Simulation summary

According to PBEsol ΔSCF on HSE06 geometries, an O atom (bonded to 1 Si at 1.58 Å and 1 Al at 1.77 Å with an angle of 148°; 3.0 Å from the defect's centre; 0.2 Å into the amorphous Al2O3 from the interface) at a Si dangling bond (backed by two Si and one O) with P in place of the Si (charge -2; 0.5 Å into the Si from the interface) in a stack of Al2O3/Si(001) stack (remark: atoms' shifts narrowly missed their lab check; one small model of the interface; includes a wider rearrangement of the stack; the defect has rebonded away from its first site) has an O 1s BE shift vs. the same atom without the defect of -1.82 eV, an O 1s initial-state shift referenced to the same atom without the defect of -1.91 eV and a final-state relaxation contribution to the O 1s BE shift vs. the same atom with no defect of 0.09 eV. At the optB86b-vdW on r2SCAN geometries level, a chromium dopant on a silicon site in hexagonal NbSi2 (niobium disilicide) (P6222) (remark: not checked against measurements) shows a Cr impurity formation energy, referenced to bulk Cr and bulk Si of 2.04 eV. At the HSE06 on r2SCAN geometries level, a metal with a share of the trapped electrons at interstitial H (charge -1; with two electrons trapped on metals) in a-InGaZnO (In:Ga:Zn = 1:3:2) (remark: such values missed their lab check, which had only other elements; a learned potential made the glass; some sites may ionize in a larger cell; some sites include a lasting rearrangement of the glass; most sites are probably less stable than at charge +1) shows a mean absolute nuclear quadrupole coupling constant C_Q of indium-115 across the 6 sites with 5 bonded oxygen neighbours of 342 MHz. According to r²SCAN, interstitial iridium (Ir_{i}) diffusion in tetragonal tantalum nitride Ta4N5 (I4/m) has a QB(Ir, TS) from Bader charge analysis of -0.16 e, a transition-state iridium magnetic moment of 0 μB, a transition-state relaxation volume of 22.1 Å^3, a shortest Ir–N separation in the transition-state geometry of 1.92 Å and a shortest Ir–Ta separation in the transition-state geometry of 2.43 Å. At the ωB97X-D3(BJ) level, the gas-phase conversion of NbH2F3 to NbH3F2 via protonolysis by H2 with release of HF shows a Nb-H distance (new bond, first product) of 1.71 Å, a MBO(Nb–H) for the new bond in the first product of 0.95, a Hirshfeld partial charge on the Nb atom of the first product of 0.81 e, a distance between the newly bonded H and F atoms in the second product of 0.93 Å and a Mayer bond index for the H-F bond formed in the second product of 0.97. At the HSE06 on r2SCAN+rVV10 geometries level, monoclinic (P21/c) HfO2 with Gd on 6.25% of the cation sites and compensating vacancies on 1.56% of the O sites (clamped to the polar phase's (111) plane at +1% biaxial strain, in its own lowest orientation, one quasi-random Hf30Gd2O63 cell) (remark: not checked against measurements; the monoclinic phase is strongly distorted; 4f levels left out) shows a computed E_gap (counting any defect levels) of 5.60 eV. According to DD-PBE0 on HSE06 geometries, Al on Si's site next to interstitial H in ZrSiO4 (I41/amd) (charge +1, spin 1/2, about C1 symmetry, nucleus: Al with 4 O at 1.68 to 1.81 Å, part of the defect, 1.81 Å from the atom with the most spin) (remark: the isotropic part lacks core polarization) has an isotropic hyperfine parameter a for ²⁷Al of -21.1 MHz and a ²⁷Al dipolar hyperfine coupling b (A∥ = a_iso + 2b) of 1.48 MHz. According to RPBE//rev-vdW-DF2, surface-bound Ni(CH3CH(CH3)NC(CH3)NC(CH3)CH3) on NiAl (100), Al-terminated (remark: the same calculation in rev-vdW-DF2 missed its lab check) has a formation energy (reference phases: Ni(s), CH4(g), NH3(g), H2(g)) of 7.41 eV. At the RPBE//rev-vdW-DF2 level, the reaction Ru(C6H6)* → Ru(cyclo[CCHCHCHCHCH])* + H* on Al/Ru-terminated RuAl(110) (remark: this method puts whole depositions too far uphill; an adsorbate's ring lies on the surface, and has nearly left its metal) shows a reaction energy relative to isolated adsorbed species, without coadsorbate interactions of 0.25 eV. According to DD-PBE0 on HSE06 geometries, Si on Hf's site next to Y on Hf's site in monoclinic HfO2 (P21/c) (charge 0, spin 1/2, about C1 symmetry, nucleus: Hf with 7 O at 2.02 to 2.32 Å, 2.12 Å from the atom with the most spin) (remark: a lower, rearranged state exists; the isotropic part lacks core polarization) has an isotropic component of the ¹⁷⁷Hf hyperfine tensor of -9.62 MHz and a ¹⁷⁷Hf dipolar HFC A_dip (A∥ = A_iso + 2A_dip) of 0.69 MHz. At the DD-PBE0 on HSE06 geometries level, a pair made of an iron dopant on a gallium site and a fluorine dopant on a nitrogen site in GaN (gallium mononitride) (charge +1, spin 2, about Cs symmetry, nucleus: Ga with 4 N at 1.94 to 1.95 Å, 3.01 Å from the atom with the most spin, mean of 2 alike) (remark: the isotropic part lacks core polarization) shows an A_iso(⁶⁹Ga) of 9.20 MHz and an axial hyperfine coupling constant b of ⁶⁹Ga (with A∥ = a + 2b) of 0.92 MHz. According to harmonic transition-state theory on RPBE//rev-vdW-DF2, the elementary step BH3* → BH2* + H* on F-covered Rh(111) with 11.9 preadsorbed F atoms per nm² (surface cell area 1.01 nm²) has a log10 of the forward rate coefficient in s⁻¹ at 200 °C of 10.0, a log10 of the forward rate coefficient in s⁻¹ at 300 °C of 10.6, a log10 of the forward rate coefficient in s⁻¹ at 400 °C of 11.0 and a log10 of the reverse rate constant in s⁻¹ at 300 °C, per site at unit coverages of 12.5. According to r2SCAN on r2SCAN+rVV10 geometries, one Ne atom in ZnSnO3 with an amorphous structure (at one cell's bottleneck, in a ring of 2 Sn, 4 Zn and 6 O atoms, centred 1.44 Å from the nearest atom of the undisturbed glass, closest contact Ne to O 2.18 Å) (remark: not checked against measurements; a learned potential made the glass; bonds of the glass change) has an ETS − E_gas for permeation (TS: highest point of the easiest path through the glass, gas: free-gas reference state) of 2.72 eV. At the r2SCAN+rVV10 level, a shorted metal-ferroelectric-metal structure of Pca2_1 ZrO2(001) with Ti-terminated TiN(111) as top and bottom electrodes (8 cation planes thick, rock-salt TiN strained to fit the film, abrupt single-domain model, polarization counted from cubic fluorite, with 1/2 F added for each outermost cation at its top interface, polarized away from the top interface) (remark: not checked against measurements; a band edge is near the Fermi level in r2SCAN+rVV10, so carriers may spill into the film; electrons in the film probably pin an interface's barrier; a band edge is near the Fermi level in r2SCAN+rVV10, so carriers may spill into the film in the reference capacitor; electrons in the film probably pin an interface's barrier in the reference capacitor) shows a change in electron barrier height at the top interface relative to the stoichiometric interface of -0.08 eV. According to r²SCAN, vacancy-mediated migration of vanadium in trigonal Ta2C (ditantalum carbide) (P-3m1) (occupying the Ta lattice site, associated with a missing Ta atom) (remark: this method missed its lab check) has a diffusion activation energy at constant vacancy concentration of 3.18 eV. According to HSE06-D3(BJ)//r2SCAN+rVV10, the etch step *Al + *NH + HF(g) + HF(g) → *Al-F + *NH-H + HF(g) (HF splitting its H-F bond over Al and NH, with a second HF as the proton's relay) on AlN(10-10) with each surface Al terminated by one F and each surface N by one H (0.93 nm² surface cell) has a computed pre-reaction bandgap of the thin slab with surface states of 6.05 eV, an E_HOMO − E_vac of the slab before reaction of -9.18 eV and a slab LUMO energy vs. vacuum before the reaction step of -3.14 eV. At the HSE06 (partly with r2SCAN force constants) + T-matrix and Boltzmann transport level, interstitial Ta in zinc-blende GaAs (F-43m) (charge +2, 3 unpaired electrons, no free-carrier scattering) (remark: the same calculation in r2SCAN missed its lab check on dopants that give free carriers; the defect's scattering is probably a little low; leaves out scattering by the defect's spin or reorientation) shows a κL at 300 K with 1 × 10¹⁷ defects/cm³ of 46.1 W m⁻¹ K⁻¹, a lattice component of the thermal conductivity at 300 K with 1 × 10¹⁸ defects per cm³ of 45.4 W m⁻¹ K⁻¹, a kL (300 K, defect conc. 1e19 cm⁻³) of 40.1 W m⁻¹ K⁻¹, a kph (300 K, defect conc. 1e20 cm⁻³) of 22.6 W m⁻¹ K⁻¹ and a κL at 300 K with 1 × 10²¹ defects/cm³ of 8.08 W m⁻¹ K⁻¹. According to HSE06, In replacing As near the interface of HfO2 on In-terminated InAs(001) (5.0 Å into the InAs from interface 2, the lower cation-terminated (001) face of InAs against HfO2, at a site bonded to 4 In) (remark: one site in one model; its depth differs with its charge) has a total spin moment in charge state +4 of 0.00 μB, a d(In–As), shortest bond of the In atom, q = +4 of 2.826 Å and an intrinsic atomic orbital charge, In atom, q = +4 of 0.17 e. At the DD-PBE0 on HSE06 geometries level, a pair made of an yttrium dopant on a zirconium site and a fluorine dopant on an oxygen site in monoclinic zirconium oxide (P21/c) (charge -1, spin 1/2, on the O site with 3 Zr at a mean 2.09 Å, about C1 symmetry, nucleus: Zr with 7 O at 2.05 to 2.29 Å, 5.71 Å from the atom with the most spin) shows a site spin magnetisation (Voronoi-cell integration) of 0.009 electrons. At the r²SCAN level, Ti at the coincidence interface of Ir(111) with Ti(0001) (Ir-site substitution (most open site), one solute atom every 1.02 nm², 16:13 lattice match of surface cells, rotated 13.9°, Ti under 2.7% and 2.7% strain) (remark: not checked against measurements; an idealized interface, with no sites tried inside the Ti; the interface's composition is only metastable) shows an energy of the segregated solute minus that of the solute on a substitutional site in bulk Ir of 1.66 eV. At the TASK level, an O vacancy near the interface of SiO2 on strain-relaxed Si0.25Ge0.75(001) (5.4 Å deep in the a-SiO2 layer measured from interface 1, bonded to 2 Si) (remark: one site in one model; shallow levels aren't counted) shows a stable charge from the valence band maximum to the conduction band minimum of Si0.25Ge0.75 of 0.00 e. At the PBEsol on r2SCAN geometries level, a bismuth dopant on a silicon site in tetragonal MoSi2 (moly disilicide) (I4/mmm) (remark: not checked against measurements; may not be converged with the cell's size) shows a Bi impurity formation energy, referenced to bulk Bi and bulk Si of 3.92 eV. According to HSE06, a pair made of an yttrium dopant on an aluminum site and a hafnium dopant on an aluminum site in sapphire (aluminium oxide) (charge 0, spin 1/2, about C3 symmetry, nucleus: Al with 6 O at 1.84 to 2.01 Å, 3.53 Å from the atom with the most spin, mean of 3 alike) (remark: the isotropic part lacks core polarization) has an isotropic hyperfine parameter a for ²⁷Al of 3.03 MHz and a ²⁷Al dipolar hyperfine coupling b (A∥ = a_iso + 2b) of 0.50 MHz. At the HSE06 level, a pair made of a germanium dopant on a gallium site and a calcium dopant on a gallium site in beta-gallia (minimum-energy configuration at every charge state) (remark: the supercell may bias an open shell's anisotropy; not checked against measurements) shows a lowest eigenvalue of the elastic dipole tensor in charge state +1, with the Fermi level at the VBM (positive for lattice expansion) of 9.9 eV, a middle of the three eigenvalues of the elastic dipole P, charge state q = +1, Fermi level pinned at the VBM, P > 0 for expansion of 14.2 eV and a largest principal value of the elastic dipole tensor in charge state +1 with the Fermi level at the VBM (positive for lattice expansion) of 17.9 eV. According to optB88-vdW//rev-vdW-DF2, the reaction CHC(O)O* → CC(O)O* + H* on Ir(100) (remark: the same calculation in rev-vdW-DF2 missed its lab check) has a barrier height from the adsorbed reactant to the transition state of 1.10 eV. At the PBEsol on HSE06 geometries level, a pair made of a hydrogen interstitial and a hafnium dopant on a lanthanum site in hexagonal lanthanum(III) oxide (P-3m1) (charge -1, spin 1/2, about Cs symmetry, nucleus: La with 7 O at 2.36 to 2.84 Å, 3.86 Å from the atom with the most spin) (remark: a lower, rearranged state exists; the cell is far too small for this state) shows a site spin magnetisation (Voronoi-cell integration) of 0.065 electrons. According to r2SCAN + T-matrix and Boltzmann transport, Se on Si's site in diamond cubic Si (Fd-3m) (neutral, 1e20 defects/cm³) (remark: this method missed its lab check; rough, as its electronic state depends on the k-points; sensitive to a small gap between the defect's levels) has a mean defect-induced phonon scattering rate at 1 THz of 0.45 ns⁻¹, a mean defect-induced phonon scattering rate at 1.5 THz of 2.8 ns⁻¹, a mean defect-induced phonon scattering rate at 2 THz of 13 ns⁻¹, a mean defect-induced phonon scattering rate at 3 THz of 330 ns⁻¹, a mean defect-induced phonon scattering rate at 4 THz of 170 ns⁻¹ and a mean defect-induced phonon scattering rate at 6 THz of 160 ns⁻¹. According to HSE06 on r2SCAN geometries, an O atom (bonded to 4 In; 3.29 Å from the defect) at an O vacancy with one H 3.6 Å away (charge -1; as H on metal; the missing O was bonded to 3 In and 1 Zn; the metals nearest to the vacant site are In at 1.7 Å, In at 2.0 Å, In at 2.3 Å, In at 3.5 Å and In at 3.9 Å) in a-InGaZnO (In:Ga:Zn = 10:1:1) (remark: such values missed their lab check; a learned potential made the glass; it may ionize in a larger cell; metals trap two of the electrons, and in HSE06 such forms are almost never as stable as charge +1) has a ¹⁷O quadrupole coupling constant (C_Q) of -2.57 MHz. At the rev-vdW-DF2 level, an ordered monolayer of the carboxylic acid C9H18O2 (R-COOH → RCOO* + ½ H2, R = octyl) on bare Nb(110) substrate (coverage 4.34 molecules nm⁻², 1 per surface cell) (remark: this kind of calculation missed its lab check; such changes were mostly too negative; a carboxylate has bent over, and binds through its carbon too) shows a work function shift relative to the uncoated surface of -1.23 eV. According to ωB97M-V/SMD//B3LYP-D4, Si–Si bond cleavage by water in the Si cluster model SiF3-Si(OH)3 in the aqueous phase (associative mechanism, in pure water, 3 extra water molecules treated explicitly) (remark: this method missed its lab check) has a largest free energy barrier at 25 °C measured from the reactants or any preceding minimum of 88.1 kJ/mol and a log10 of the reaction rate per bond in 1/s from the Eyring equation for pure water at 25 °C of -2.6. According to r2SCAN molecular dynamics, the recoil ejection of AlH from the surface of H/Al(111) at a coverage of 4.8 atoms/nm² (kick along the outward normal to the group AlH as a whole, which has 3 Al-Al and 2 Al-H bonds to the surface and whose Al lies 1.49 Å below the highest atom, 0.83 nm² cell at 0 K, one trajectory after a recoil of 1.689 eV, the departing fragment being the kicked atoms with any ligands that hung on them, less any that have broken away) has a restoring force on the departing fragment at 16.19 fs of 1.56 eV/Å, a restoring force on the departing fragment at 40.39 fs of 0.56 eV/Å, a restoring force on the departing fragment at 79.67 fs of 0.31 eV/Å and a restoring force on the departing fragment at 148.91 fs of -0.40 eV/Å. At the HISS level, the H_i defect in amorphous In-Ga-Sn-Zn oxide (In:Ga:Sn:Zn = 2:1:1:2) (independent structural model 1 with 145 atoms) (remark: a learned potential made the glass; not checked against measurements) shows an E_CBM − ε(+1/-1) for the lowest-energy site at each q (hydride only at q = -1) of -0.87 eV and a trap depth below EC of the (+1/-1) level, with the energetically preferred site taken for each charge of -0.54 eV.